r²SCAN predicts that Ni10Cu8O (P-3m1) (remark: the magnetic order is undecided) has a net magnetic moment μ of 0.4 μB per atom.

r2SCAN+D4 predicts that Bi2O3 (P-4) has a net magnetic moment μ of 0.0 μB per atom.

r²SCAN gives MoN2 (P-6m2) a net magnetic moment μ of 0.0 μB per atom.

r²SCAN gives SrNbCN (Pmmn) a net magnetic moment μ of 0.0 μB per atom.

r²SCAN gives KLaVO4 (P4/nmm) a net magnetic moment μ of 0.0 μB per atom.

r²SCAN predicts that Ti3Tc3Co (Cmcm) has a net magnetic moment μ of 0.0 μB per atom.